At the r2SCAN+rVV10 level, anatase-type TiO2 containing 1 oxygen vacancy and 1 Ti-site Sr for every 12 formula units (relaxed to zero stress, lowest-energy configuration sampled, SG P1) (remark: not checked against measurements; the anatase cell is partly reconstructed) shows a shortest lattice constant of 3.499 Å, a middle lattice constant of 3.708 Å, a longest lattice constant of 10.808 Å, a volume per formula unit of 35.01 Å³ and a largest displacement from an ideal site of 1.07 Å.